According to r2SCAN, a neutral Rh antisite on the Co site (next to 4 Al, 4 Co, 2 Ni and 2 Rh) in RhCo$_6$Ni$_2$Al$_3$ (Fmmm) (36-site supercell) (remark: doubtful: the cells may differ in a second way, such as a distortion that only some of them made, so their differences needn't come from the stated change) has an electronic density of states near the Fermi level (within about 0.4 eV) of 0.703 states/eV per atom and a spin polarisation in the vicinity of the Fermi level of -51.79 %.
According to RS-DDH, Ag substituting for Sr in Sr$_3$Al$_3$Ge$_2$SbO$_{14}$ (P321) (substituted fraction x = 1/6) has a calculated largest energy gap near the Fermi level of 3.717 eV, a calculated HOMO-LUMO gap of 2.796 eV, a M$_{tot}$ per cell of 1 μ_B and a maximum site-projected spin moment of 0.479 μ_B.
At the optB88-vdW level, the (110) surface of YScPt2 (Fm-3m) (4.8 Å film) (remark: doubtful) shows an electronic density of states near the Fermi level (within about 0.2 eV) of 0.774 states/eV per atom.
At the PBEsol level, MgCu$_2$SbS$_4$ (I$\bar{4}$2m) shows an electronic density of states near the Fermi level (within about 0.4 eV) of 0.318 states/eV per atom.
At the r2SCAN level, the L21 VNi$_2$Ga (110) surface (4.0 Å thin film) shows a ⟨d$_{NN}$⟩ of 2.344 Å, a separation of the film's two opposite outermost atomic planes of 2.307 Å and a shortest nearest-neighbor distance of 2.307 Å.
According to PBEsol+DMFT, Zn substituting for Au in RhPt$_6$Au (P4/mmm) (substituted fraction x = 1/4) has a largest local d moment surviving at long times in the paramagnet of 0.432 μ_B and a largest instantaneous d-shell moment m$_{inst}$ of 1.322 μ_B.
According to PBEsol, Ti$_{17}$AlS$_{18}$ (R3m) has an electronic density of states near the Fermi level (within about 0.4 eV) of 0.365 states/eV per atom.
At the PBEsol level, a neutral interstitial Cu atom in Fr$_2$AgF$_6$ (Fm$\bar{3}$m) (36-site supercell, all Δμ = 0 relative to the elemental phases) (remark: doubtful: the cells may be in different spin or electronic states, so their differences needn't come from the stated change) shows a defect formation enthalpy ΔH$_f$ of -5.60 eV.
At the HSE06 level, the La$_3$Pd$_2$Ag (11$\bar{2}$0) surface (R$\bar{3}$c) (11.5 Å thin film) shows a calculated band gap of 0.00 eV.
At the HSEsol level, a (110) film of CaLaS2 (about 12 Å thick ({100} on the underlying cubic axes)) shows a calculated band gap of 0.00 eV.
According to SOGGA, the Au$_3$Ag$_2$In$_2$ (001) surface (C2/m) (13.2 Å thin film) (remark: doubtful: it includes the strain energy of another functional's geometry) has a specific surface energy of 0.99 J m⁻².
According to r2SCAN, the Hf$_3$TiP$_4$ (11$\bar{2}$0) surface (P3m1) (3.6 Å thin film) has a vacuum work function of 4.65 eV.